Calculated properties

We ran MACE-MPA-0 (machine-learned potential) on orthorhombic SrCaSc2Sb2O2 (#25) and found that its heat of formation is -2.1 eV per atom.
We ran PET-OMat-S (machine-learned potential) on Zr6CuP2 (P-62m) and found that its isotropic shear modulus μ (Hill approximation) is 55.48 GPa, its polycrystalline Young's modulus (Hill) is 144.9 GPa, its elastic tensor component C11 is 198.7 GPa, its elastic tensor component C12 is 95.32 GPa, its elastic tensor component C13 is 91.79 GPa and its elastic tensor component C33 is 168.4 GPa.
When tetragonal CsKH2I4 (#97) is calculated with SevenNet-0+D3(BJ) (machine-learned potential), the heat of formation is -1.0 eV per atom.
When orthorhombic BaAlGaSe4 (#40) (-3% uniaxial deformation along [001]) is calculated with HSE06, the calculated smallest direct gap is 3.523 eV.
When ZrSHBr (Cm) is calculated with DD-r2SCANH, the calculated band gap is 3.3 eV.
We ran RPA@r2SCAN on hexagonal Ta2Al (#194) (remark: doubtful: it includes the strain energy of another functional's geometry) and found that its heat of formation is -0.1 eV per atom. Measurements on Ta2Al (P42/mnm) find a formation enthalpy of -34.2 kJ/mol (298 K, Knudsen effusion mass spectrometry).
We ran HSE06 on orthorhombic TiSSe (#62) (at the lattice parameters of ZrSSe) and found that its calculated band gap is 1.5 eV.
When ZrTiAg (P4/nmm) is calculated with EAM (force field), the isotropic shear modulus μ (Hill approximation) is 27.07 GPa, the polycrystalline Young's modulus (Hill) is 74.55 GPa, the elastic tensor component C11 is 140.2 GPa, the elastic tensor component C12 is 66.21 GPa, the elastic tensor component C13 is 97.38 GPa and the elastic tensor component C33 is 108.0 GPa.
When RbK3Na2P2 (P3m1) (on the lattice of RbK3Na2As2) is calculated with HSE06, the mean nearest-neighbour (NN) spacing is 3.290 Å and the mean bond length between the P site and its 3 nearest neighbours is 3.096 Å.
We ran PBEsol on Si3Sn (C2/m) (remark: without LO-TO splitting) and found that its highest optical phonon frequency at Γ is 470 cm^-1.
We ran HISS on trigonal Ta2TiWC2 (#156) and found that its DOS within ~0.2 eV of EF is 0.171 states/eV per atom.
We ran r2SCAN on Ba4Zr3PbO12 (Im-3m) (+1.6% uniaxial strain along [111]) (remark: without LO-TO splitting) and found that its highest optical phonon frequency at Γ is 752 cm^-1.
We ran BLYP on cubic TaIrSi (#216) and found that its calculated band gap is 0.8 eV.
When hexagonal SrCaNI (#186) is calculated with LDA, the mh* (harmonic average over directions) is 5.293 m_e.
We ran r2SCAN on Ag2CuSiTe4 (I-42m) (+3% uniaxial strain along [001], other dimensions held) and found that its mean nearest-neighbour (NN) spacing is 2.631 Å, its shortest center-to-vertex distance in the Si coordination polyhedron is 2.571 Å and its longest Si bond length in the first coordination shell is 2.571 Å.
When rhombohedral Ta2ZrWC3 (#160) is calculated with PBEsol, the K0 is 285 GPa.
We ran r2SCAN on RbNaCdF6 (P312) (+3% shear strain between [11-20] and [0001]) (remark: without LO-TO splitting) and found that its highest optical phonon frequency at Γ is 458 cm^-1.
When orthorhombic CsRbLi4BiSb (#25) (at p = 2 GPa) is calculated with HSE06, the lowest optical phonon frequency at Γ (imaginary shown as negative) is 42.87 cm^-1.
When NiV2O6 (C2/m) is calculated with r2SCAN (remark: doubtful: it relaxed to a cell whose proportions differ from the given one's by over 8%), the heat of formation is -2.2 eV per atom.
We ran rVV10 on orthorhombic TlGa3O4Cl4 (#42) and found that its cell volume per atom is 18 Å3/atom.
When cubic AgYScAl (#216) (at the lattice parameters of MgYScAl) is calculated with HISS, the calculated band gap is 0.0 eV.
We ran r2SCAN on orthorhombic ScTi2N2 (#71) and found that its heat of formation is -1.7 eV per atom.
When VMoNi10 (P-1) is calculated with MS1, the DOS within ~0.4 eV of EF is 1.044 states/eV per atom.
When cubic CoAl2 (#225) is calculated with r2SCAN, the DOS within ~0.2 eV of EF is 0.605 states/eV per atom and the average band velocity magnitude at EF is 5.864 10⁵ m/s.